{"formula": "La2Ni4InGa3", "sg": "#115", "case": "neutral La_i center, 30 atoms per supercell", "xc": "HISS", "density of states within about 0.4 eV of the Fermi level [states/eV per atom]": 0.418}